Calculated properties

According to r2SCAN, the (010) surface of TaNbP2 (space group Cm) (6.6 Å film) (remark: doubtful: it includes the strain energy of another functional's geometry) has a surface energy per unit area of 2.78 J/m2.
According to PET-OMat-S (machine-learned potential), a neutral vacancy on the Ta sublattice in VTaC₂ (space group R3̄m) (28-atom cell, μ_i = μ_i(pure element)) has a defect formation enthalpy ΔH_f of 3.79 eV.
At the r2SCAN level, Hg substituting for In in PdIn (space group P4/mmm) (under +1% of biaxial strain in the (001) plane, 25% Hg) shows a D(E) averaged from about 0.4 eV below to about 0.4 eV above E_F of 0.383 states/eV per atom.
At the vdW-DF level, Ba₂LaNbO₆ (space group C2/m) shows a calculated largest E_g near the Fermi energy of 3.027 eV and a calculated E_gap (HOMO-LUMO) of 3.027 eV.